Simulation summary

r²SCAN+rVV10 run on BiAl2S4 (P4/nnc) finished: highest principal lattice thermal conductivity (LTC) at 300 K from an r2SCAN phonon BTE calculation = 8.82 W m-1 K-1
r²SCAN+rVV10 run on Cd2SnSe4 (I-4) finished: highest principal lattice thermal conductivity (LTC) at 300 K from an r2SCAN phonon BTE calculation = 3.69 W m-1 K-1
r2SCAN meta-GGA run on SnWO4 (Pnna) finished: highest principal lattice thermal conductivity (LTC) at 300 K from an r2SCAN phonon BTE calculation = 1.80 W m-1 K-1
r2SCAN meta-GGA run on Ca2 Ge3 O8 (C2/m), temperature: 300 finished: highest principal lattice thermal conductivity (LTC) at 300 K from an r2SCAN phonon BTE calculation = 9.98 W m-1 K-1, lattice contribution to the thermal conductivity at 300 K (directional average, single isotope per element, r2SCAN + BTE) = 7.58 W m-1 K-1, relative weight of four-phonon processes in the scattering of heat-conducting phonons at 300 K (r2SCAN Boltzmann transport) = 7.0 %, phonon mean free path at which the normalized cumulative κL reaches 0.5 (BTE with r2SCAN, T = 300 K) = 42.7 nm, phononic thermal conductivity κph parallel to the crystallographic a axis at 300 K from the BTE at the r2SCAN level = 7.25 W m-1 K-1, b-axis κl at T = 300 K obtained by solving the BTE with the r²SCAN functional = 6.06 W m-1 K-1
r2SCAN meta-GGA run on Be1 Mg1 Te2 (I-42d) finished: highest principal lattice thermal conductivity (LTC) at 300 K from an r2SCAN phonon BTE calculation = 16.69 W m-1 K-1
r2SCAN meta-GGA run on Ga2 Te3 (Cc) finished: highest principal lattice thermal conductivity (LTC) at 300 K from an r2SCAN phonon BTE calculation = 3.82 W m-1 K-1
r2SCAN meta-GGA run on Li2Cd2O3 (C2/m) finished: highest principal lattice thermal conductivity (LTC) at 300 K from an r2SCAN phonon BTE calculation = 6.67 W m-1 K-1
r2SCAN meta-GGA run on LaSbO4 (P21/c) finished: highest principal lattice thermal conductivity (LTC) at 300 K from an r2SCAN phonon BTE calculation = 5.27 W m-1 K-1
r2SCAN meta-GGA run on O16 Sr2 Zr7 (R-3), temperature: 300 finished: highest principal lattice thermal conductivity (LTC) at 300 K from an r2SCAN phonon BTE calculation = 6.69 W m-1 K-1, lattice contribution to the thermal conductivity at 300 K (directional average, single isotope per element, r2SCAN + BTE) = 6.03 W m-1 K-1, relative weight of four-phonon processes in the scattering of heat-conducting phonons at 300 K (r2SCAN Boltzmann transport) = 4.0 %, phonon mean free path at which the normalized cumulative κL reaches 0.5 (BTE with r2SCAN, T = 300 K) = 39.1 nm, phononic thermal conductivity κph parallel to the crystallographic a axis at 300 K from the BTE at the r2SCAN level = 5.67 W m-1 K-1, b-axis κl at T = 300 K obtained by solving the BTE with the r²SCAN functional = 5.67 W m-1 K-1
r2SCAN meta-GGA run on SmTiO3Cl (C2/m) finished: highest principal lattice thermal conductivity (LTC) at 300 K from an r2SCAN phonon BTE calculation = 4.15 W m-1 K-1
r2SCAN meta-GGA run on Cd1 Ga1 P1 S1 (Pca2₁), temperature: 300 finished: highest principal lattice thermal conductivity (LTC) at 300 K from an r2SCAN phonon BTE calculation = 12.10 W m-1 K-1, lattice contribution to the thermal conductivity at 300 K (directional average, single isotope per element, r2SCAN + BTE) = 10.99 W m-1 K-1, relative weight of four-phonon processes in the scattering of heat-conducting phonons at 300 K (r2SCAN Boltzmann transport) = 14.0 %, phonon mean free path at which the normalized cumulative κL reaches 0.5 (BTE with r2SCAN, T = 300 K) = 326.4 nm, phononic thermal conductivity κph parallel to the crystallographic a axis at 300 K from the BTE at the r2SCAN level = 10.51 W m-1 K-1, b-axis κl at T = 300 K obtained by solving the BTE with the r²SCAN functional = 9.41 W m-1 K-1
r2SCAN meta-GGA run on PbZrO4 (P2/c), temperature: 300, grain: 20 finished: highest principal lattice thermal conductivity (LTC) at 300 K from an r2SCAN phonon BTE calculation = 10.23 W m-1 K-1, lattice contribution to the thermal conductivity at 300 K (directional average, single isotope per element, r2SCAN + BTE) = 8.86 W m-1 K-1, relative weight of four-phonon processes in the scattering of heat-conducting phonons at 300 K (r2SCAN Boltzmann transport) = 3.4 %, phonon mean free path at which the normalized cumulative κL reaches 0.5 (BTE with r2SCAN, T = 300 K) = 47.8 nm, phononic thermal conductivity κph parallel to the crystallographic a axis at 300 K from the BTE at the r2SCAN level = 9.63 W m-1 K-1, b-axis κl at T = 300 K obtained by solving the BTE with the r²SCAN functional = 6.84 W m-1 K-1
r²SCAN+rVV10 run on Hf1 Mo2 O8 (C2/m) finished: highest principal lattice thermal conductivity (LTC) at 300 K from an r2SCAN phonon BTE calculation = 3.07 W m-1 K-1
r2SCAN meta-GGA run on Ga4 Ge1 Sb2 Se1 (I-42m) finished: highest principal lattice thermal conductivity (LTC) at 300 K from an r2SCAN phonon BTE calculation = 9.04 W m-1 K-1
r²SCAN+rVV10 run on Ag1 In1 Se1 Te1 (I2₁2₁2₁) finished: highest principal lattice thermal conductivity (LTC) at 300 K from an r2SCAN phonon BTE calculation = 0.79 W m-1 K-1
r2SCAN meta-GGA run on Cd1 Cu2 Se4 Si1 (Pmn2₁) finished: highest principal lattice thermal conductivity (LTC) at 300 K from an r2SCAN phonon BTE calculation = 3.12 W m-1 K-1
r2SCAN meta-GGA run on Cu2 Ge1 S3 Te1 Zn1 (P1), temperature: 300 finished: highest principal lattice thermal conductivity (LTC) at 300 K from an r2SCAN phonon BTE calculation = 6.66 W m-1 K-1, lattice contribution to the thermal conductivity at 300 K (directional average, single isotope per element, r2SCAN + BTE) = 6.46 W m-1 K-1, relative weight of four-phonon processes in the scattering of heat-conducting phonons at 300 K (r2SCAN Boltzmann transport) = 11.9 %, phonon mean free path at which the normalized cumulative κL reaches 0.5 (BTE with r2SCAN, T = 300 K) = 132.9 nm, phononic thermal conductivity κph parallel to the crystallographic a axis at 300 K from the BTE at the r2SCAN level = 6.17 W m-1 K-1, b-axis κl at T = 300 K obtained by solving the BTE with the r²SCAN functional = 6.44 W m-1 K-1
r2SCAN meta-GGA run on Li6 O6 Te1 (R-3) finished: highest principal lattice thermal conductivity (LTC) at 300 K from an r2SCAN phonon BTE calculation = 4.24 W m-1 K-1
r²SCAN+rVV10 run on Pb1 Te1 Y2 (R-3m), temperature: 300 (remark: without scattering by electrons; metallic, and in good metals electrons carry most of the heat; the lattice part leaves out scattering by electrons, so may be too high) finished: highest principal lattice thermal conductivity (LTC) at 300 K from an r2SCAN phonon BTE calculation = 8.97 W m-1 K-1, lattice contribution to the thermal conductivity at 300 K (directional average, single isotope per element, r2SCAN + BTE) = 8.86 W m-1 K-1, phononic thermal conductivity κph parallel to the crystallographic a axis at 300 K from the BTE at the r2SCAN level = 8.97 W m-1 K-1, b-axis κl at T = 300 K obtained by solving the BTE with the r²SCAN functional = 8.97 W m-1 K-1, c-axis κ_lat at 300 K from first-principles Boltzmann transport (r²SCAN) = 8.11 W m-1 K-1
r2SCAN meta-GGA run on Cu2 In2 S5 Zn1 (C222₁), temperature: 300 finished: highest principal lattice thermal conductivity (LTC) at 300 K from an r2SCAN phonon BTE calculation = 7.76 W m-1 K-1, lattice contribution to the thermal conductivity at 300 K (directional average, single isotope per element, r2SCAN + BTE) = 7.40 W m-1 K-1, relative weight of four-phonon processes in the scattering of heat-conducting phonons at 300 K (r2SCAN Boltzmann transport) = 16.8 %, phonon mean free path at which the normalized cumulative κL reaches 0.5 (BTE with r2SCAN, T = 300 K) = 180.6 nm, phononic thermal conductivity κph parallel to the crystallographic a axis at 300 K from the BTE at the r2SCAN level = 6.90 W m-1 K-1, b-axis κl at T = 300 K obtained by solving the BTE with the r²SCAN functional = 7.76 W m-1 K-1
r2SCAN meta-GGA run on Ag3 S4 Ta1 (P-43m) finished: highest principal lattice thermal conductivity (LTC) at 300 K from an r2SCAN phonon BTE calculation = 2.18 W m-1 K-1, ratio of polycrystalline to single-crystal lattice thermal conductivity for 50 nm grains at 300 K in r2SCAN = 43.1 %
r2SCAN meta-GGA run on Ti₂GaC MAX phase, temperature: 300 (remark: without scattering by electrons; metallic, and in good metals electrons carry most of the heat; the lattice part leaves out scattering by electrons, so may be too high) finished: highest principal lattice thermal conductivity (LTC) at 300 K from an r2SCAN phonon BTE calculation = 17.46 W m-1 K-1, lattice contribution to the thermal conductivity at 300 K (directional average, single isotope per element, r2SCAN + BTE) = 16.44 W m-1 K-1, phononic thermal conductivity κph parallel to the crystallographic a axis at 300 K from the BTE at the r2SCAN level = 17.46 W m-1 K-1, b-axis κl at T = 300 K obtained by solving the BTE with the r²SCAN functional = 17.46 W m-1 K-1, c-axis κ_lat at 300 K from first-principles Boltzmann transport (r²SCAN) = 13.02 W m-1 K-1
r2SCAN meta-GGA run on Y3InO6 (Pnnm) finished: highest principal lattice thermal conductivity (LTC) at 300 K from an r2SCAN phonon BTE calculation = 7.23 W m-1 K-1
r2SCAN meta-GGA run on In2 O7 Si2 (P2₁/c) finished: highest principal lattice thermal conductivity (LTC) at 300 K from an r2SCAN phonon BTE calculation = 8.12 W m-1 K-1
r2SCAN meta-GGA run on MgZnTi2O6 (R3) finished: highest principal lattice thermal conductivity (LTC) at 300 K from an r2SCAN phonon BTE calculation = 6.55 W m-1 K-1
r²SCAN+rVV10 run on Se3 Te1 Zn4 (P-43m) finished: highest principal lattice thermal conductivity (LTC) at 300 K from an r2SCAN phonon BTE calculation = 13.95 W m-1 K-1
r²SCAN+rVV10 run on Al2 C1 Te1 (I-42d) finished: highest principal lattice thermal conductivity (LTC) at 300 K from an r2SCAN phonon BTE calculation = 22.92 W m-1 K-1
r²SCAN+rVV10 run on MgCd4S5 (I-4) finished: highest principal lattice thermal conductivity (LTC) at 300 K from an r2SCAN phonon BTE calculation = 7.32 W m-1 K-1
r2SCAN meta-GGA run on S2 Sn1 (Fd-3m) finished: highest principal lattice thermal conductivity (LTC) at 300 K from an r2SCAN phonon BTE calculation = 6.53 W m-1 K-1
r2SCAN meta-GGA run on Be2Ge2AsP3 (C2) finished: highest principal lattice thermal conductivity (LTC) at 300 K from an r2SCAN phonon BTE calculation = 54.17 W m-1 K-1
r²SCAN+rVV10 run on CuSbS3 (P21/c), temperature: 300 finished: highest principal lattice thermal conductivity (LTC) at 300 K from an r2SCAN phonon BTE calculation = 1.14 W m-1 K-1, lattice contribution to the thermal conductivity at 300 K (directional average, single isotope per element, r2SCAN + BTE) = 1.00 W m-1 K-1, relative weight of four-phonon processes in the scattering of heat-conducting phonons at 300 K (r2SCAN Boltzmann transport) = 11.7 %, phonon mean free path at which the normalized cumulative κL reaches 0.5 (BTE with r2SCAN, T = 300 K) = 21.6 nm, phononic thermal conductivity κph parallel to the crystallographic a axis at 300 K from the BTE at the r2SCAN level = 1.13 W m-1 K-1, b-axis κl at T = 300 K obtained by solving the BTE with the r²SCAN functional = 0.89 W m-1 K-1
r2SCAN meta-GGA run on Cu2 S2 Si1 Te2 Zn1 (P1), temperature: 300 finished: highest principal lattice thermal conductivity (LTC) at 300 K from an r2SCAN phonon BTE calculation = 6.09 W m-1 K-1, lattice contribution to the thermal conductivity at 300 K (directional average, single isotope per element, r2SCAN + BTE) = 5.92 W m-1 K-1, relative weight of four-phonon processes in the scattering of heat-conducting phonons at 300 K (r2SCAN Boltzmann transport) = 11.0 %, phonon mean free path at which the normalized cumulative κL reaches 0.5 (BTE with r2SCAN, T = 300 K) = 133.2 nm, phononic thermal conductivity κph parallel to the crystallographic a axis at 300 K from the BTE at the r2SCAN level = 5.84 W m-1 K-1, b-axis κl at T = 300 K obtained by solving the BTE with the r²SCAN functional = 5.73 W m-1 K-1